[r²SCAN] Cd₃Mg₂Se₂Te₃ (space group Imm2), (1 0 0) face, 8.9 Å thin film (remark: doubtful: the cells may differ in a second way, such as a distortion that only some of them made, so their differences needn't come from the stated change): surface energy = 0.33 J/m2
[vdW-DF3-opt1] intermetallic Ti₃Ru₂Pt (space group P4/mmm), (1 0 1) face, 11.7 Å thin film (remark: doubtful: it includes the strain energy of another functional's geometry): surface energy = 2.61 J/m2